SevenNet-0 (machine-learned potential) run on MgMn2Au2Sn [Imm2] (remark: not the ground state) finished: heat of formation = -0.03 eV/atom
DFT-HSE06 run on InRbC2O6 [R-3] (remark: doubtful) finished: directional harmonic mean hole mass ⟨1/mh*⟩⁻¹ = 3.808 m_e
MACE-MPA-0 (machine-learned potential) run on InPd2 [Fd-3m] finished: modulus of rigidity (Hill average) = 22.36 GPa, isotropic Young's modulus in the Voigt–Reuss–Hill (VRH) scheme = 62.61 GPa, single-crystal elastic constant C11 = 124.1 GPa, single-crystal elastic constant C12 = 94.35 GPa, single-crystal elastic constant C44 = 29.40 GPa, VRH Poisson's ratio = 0.400
LDA+U run on ScFeF6 [R-3] finished: net magnetic moment μ = 0.62 Bohr magnetons per atom